Calculated properties

formula & symmetry & theory & B_0 [GPa] \\
\hline
MgCu2SiS4 & I-42m & GGA-PBEsol & 84 \\